Computed values

We ran HSE06 on RbNdTe2 in R-3m (remark: 4f levels left out) and found that its calculated band gap Eg is 1.91 eV. We ran PBEsol on the (30-31) surface of D019 Ti3In in P63/mmc and found that its WF is 4.21 eV. We ran HSE06 on BeCd2ZnAs8 in P1 and found that its calculated lowest direct bandgap is 1.55 eV. We ran r2SCAN on the (100) surface plane of CaSb2O4 in P4_2/mbc and found that its surface energy σ is 0.47 J/m2.